Computed values

PBE run on TaMnSi [P-62m, no. 189] finished: magnetic moment = 0.20 μB per atom